Compound; Space group; System; Method; Remark; Result
Si0.5Ge0.5(100)-(2×1), with one Cl on each dimer atom; -; etch step (*Si)2(*SiCl)GeCl + Cl2(g) → (*Si)2GeCl2 + *SiCl2 (Cl2 breaking the Ge-Si dimer bond), at a site where one Ge atom starts bonded to Cl at 2.16, Si at 2.40, Si at 2.41, Si at 2.46 Å, 1.22 nm² cell; r2SCAN+rVV10; one random arrangement of the alloy; "bond length of the newly formed Ge–Cl bond in the product state 2.24 angstrom; bond length of the newly formed Si–Cl bond in the product state 2.10 angstrom"
cubic Li2AuBi; F-43m, #216; r2SCAN structure; r2SCAN + spin-orbit coupling + Boltzmann transport with a constant mean free path; "not checked against measurements; the lattice has imaginary phonons at 295 K in one or more functionals"; "orbital MR (B ⊥ I, Bλ = 100 T nm, three-axis average) 1.8 %; orbital MR (B ⊥ I, Bλ = 1000 T nm, three-axis average) 89 %; orbital contribution to the longitudinal magnetoresistance at Bλ = 100 T nm, averaged over x, y and z 1.3 %; orbital contribution to the longitudinal magnetoresistance at Bλ = 1000 T nm, averaged over x, y and z 41 %"
adsorbed SiH4 on an unsupported WS2 monolayer; -; coverage 0.72 per nm², intact; r2SCAN+rVV10; -; "Bader charge on the adsorbate (net, positive for electron loss) 0.00 e; vacuum energy level shift on adsorption 0.00 eV"
the reactant complex of the gas-phase abstraction Ru(cymene)(tmm) + H → Ru(cyclo[C(CH(CH3)2)CHCHC(CH2)CHCH])(tmm) + H2; -; "doublet; cymene: p-cymene, tmm: trimethylenemethane"; ωB97X-D3(BJ); -; "ΔS(298 K, 1 bar) relative to separated reactants -60.2 J/(mol K); Hirshfeld fragment charge (first reactant) -0.01 e; fragment spin population of reactant 1 0.02"